{"formula": "MFM capacitor at V = 0 (film: Pca21 HfO2 (001), both electrodes: TiB2 (0001) with B termination)", "case": "tFE = 8 cation layers, TiB2 (AlB2 type) strained to the FE, abrupt interfaces, single domain, P referenced to Fm-3m fluorite", "xc": "r2SCAN+rVV10", "remark": "the same calculation in HSE06 missed its lab check", "hole barrier (interface that the polarization points toward) [eV]": 1.85}
{"formula": "a shorted capacitor of polar (Pca21) Hf0.5Zr0.5O2 (001) between Pt(111) electrodes", "case": "8 cation planes thick, ordered alloy, fcc Pt strained to fit the film, abrupt single-domain model, polarization counted from cubic fluorite", "xc": "PBEsol with a finer k-mesh on r2SCAN+rVV10 geometries", "remark": "the same calculation in HSE06 missed its lab check; the electrode is strained by up to 5.7%; an electrode reconstructed", "hole barrier (interface that the polarization points toward) [eV]": 1.28}